First-principles data

monoclinic Bi4ZnO9 (#13) | r²SCAN | net spin moment: 0.00 μ_B/atom
NaNbTe2 (P63/mmc) | r²SCAN | net spin moment: 0.00 μ_B/atom
rhombohedral CaSn2Te4 (#166) | r²SCAN+rVV10 | net spin moment: 0.00 μ_B/atom
B82-Zr2Al | r²SCAN | net spin moment: 0.00 μ_B/atom
monoclinic La2AlVO6 (#12) | HSE | net spin moment: 0.00 μ_B/atom
M'-YTaO4 (#13) | r²SCAN | net spin moment: 0.00 μ_B/atom
trigonal Li6Zn3N4 (#156) | r²SCAN | net spin moment: 0.00 μ_B/atom
hexagonal In2BP3O12 (#176) | r²SCAN | net spin moment: 0.00 μ_B/atom
pyrite-type PtP2 (Pa-3) | r²SCAN | net spin moment: 0.00 μ_B/atom
tetragonal Na2TeO2F4 (#136) | r²SCAN+rVV10 | net spin moment: 0.00 μ_B/atom
tetragonal Y2Os3BeSi4 (#115) | r²SCAN | net spin moment: 0.00 μ_B/atom
alpha-PbO2-type GeO2 | r²SCAN | net spin moment: 0.00 μ_B/atom
cubic Hg26BeS27 (#216) | HSEsol | net spin moment: 0.00 μ_B/atom
tetragonal Cd2GeSiAs4 (#121) | r²SCAN | net spin moment: 0.00 μ_B/atom
monoclinic Li2Ti9N12 (#12) | GGA-PBEsol | net spin moment: 0.00 μ_B/atom
fluorite-type CoSi2 (Fm-3m) | r²SCAN | net spin moment: 0.00 μ_B/atom
monoclinic Y2MgHfS6 (#14) | r²SCAN | net spin moment: 0.00 μ_B/atom
tetragonal K4W3O10 (#139) | r²SCAN | net spin moment: 0.00 μ_B/atom
cubic LaCu13 (#226) | r²SCAN | net spin moment: 0.00 μ_B/atom
NaSr4SiS4 (P-42m) | r²SCAN | net spin moment: 0.00 μ_B/atom
tetragonal RbZr2OTe2 (#123) | r²SCAN+rVV10 | net spin moment: 0.00 μ_B/atom
orthorhombic InTi8Sn7F48 (#65) | r²SCAN | net spin moment: 0.00 μ_B/atom
tetragonal Na2BaGeTe4 (#121) | GGA-PBEsol | net spin moment: 0.00 μ_B/atom
tetragonal ScZr2Au2 (#139) | r²SCAN | net spin moment: 0.00 μ_B/atom
orthorhombic FeCo2Si3 (#62) | r²SCAN | net spin moment: 0.00 μ_B/atom
monoclinic YPaO4 (#12) | r²SCAN | net spin moment: 0.00 μ_B/atom
hexagonal Pa3C2As (#194) | r²SCAN | net spin moment: 0.00 μ_B/atom
orthorhombic Sc2Hf2O7 (#20) | HSE | net spin moment: 0.00 μ_B/atom
hexagonal Na2CaSi3B3 (#193) | r²SCAN | net spin moment: 0.00 μ_B/atom
tetragonal In2Ga4S9 (#118) | r²SCAN+rVV10 | net spin moment: 0.00 μ_B/atom
tetragonal Mg4TiGe3As8 (#81) | r²SCAN | net spin moment: 0.00 μ_B/atom
ThMg2 (Fd-3m) | r²SCAN | net spin moment: 0.00 μ_B/atom